Computed values

| formula | space group | case | theory | remark | result |
|---|---|---|---|---|---|
| chalcopyrite ZnSnP2 | I-42d | ε_[110] = +3%, uniaxial | DFT (r2SCAN) | - | average volume per atom 22.9 Å³ per atom |
| intermetallic Ir4Cu3 | R3 | - | hybrid DFT (HSE06) | - | near-Fermi-level density of states (DOS, window half-width ≈ 0.2 eV) 0.676 states/eV per atom; Voigt–Reuss–Hill shear modulus 109.8 GPa; aggregate Young's modulus Y (VRH) 289.0 GPa; elastic stiffness c11 459.7 GPa; elastic stiffness c12 193.9 GPa; elastic stiffness c13 162.7 GPa |
| intermetallic VIr2Ni2 | C2/m | - | optB88-vdW | - | theoretical band gap 0.00 eV |
| SrSWO6 | P3 | - | DFT (r2SCAN) | - | Voigt–Reuss–Hill shear modulus 18.87 GPa; aggregate Young's modulus Y (VRH) 50.40 GPa; elastic stiffness c11 90.19 GPa; elastic stiffness c12 62.20 GPa; elastic stiffness c13 38.61 GPa |
| intermetallic TaNi | P4/nmm | - | DFT-PBEsol | - | Debye temperature ΘD from the average sound velocity 343.0 K |
| ordered Mg0.5Hg0.5C2N2S2 | I-4 | same cell size and shape as CdHgC4N4S4 | rVV10 | - | theoretical smallest valence-to-conduction band gap at the same k-point 2.595 eV |
| CaAl2TiO6 (calcium aluminum titanium oxide) | R3 | - | DFT (r2SCAN) | doubtful | CBM effective mass 5.21 m0 |
| Ag2CdGeSe2Te2 | C2 | ε_[010] = -1%, uniaxial | hybrid DFT (HSE06) | - | theoretical smallest valence-to-conduction band gap at the same k-point 0.715 eV |
| Ba3Sr3Se2Te4 | C2 | - | DFT (r2SCAN) | doubtful | CBM effective mass 0.39 m0 |
| Au2CrO2 (gold chromium oxide) | P-3m1 | same cell size and shape as Ag2CrO2 | DFT-PBEsol | - | total magnetic moment per atom 0.54 Bohr magnetons per atom |
| B7NP6 | R3 | same cell size and shape as B7NAs6 | DFT-PBEsol | without LO-TO splitting | ω_max(Γ) 745 cm-1 |
| Cs2SI4Br2 | I4/mmm | - | r²SCAN+D3(BJ)-ATM | - | CBM effective mass 0.30 m0 |